Simulation summary

Formula, Space group, Method, Remark, Formation enthalpy [eV per atom]
CeNi4Pb, Cmmm, MACE-MPA-0 (machine-learned potential), -, -0.18
S4 Ti1 Zr1, No. 187, LDA, doubtful: it includes the strain energy of another functional's geometry, -1.39
Ge7 Sn1, No. 156, WC, doubtful: it includes the strain energy of another functional's geometry, 0.04
Cd4 Mg3 Se1 Te6, No. 8, PET-MAD-S 1.6 (machine-learned potential), -, -0.83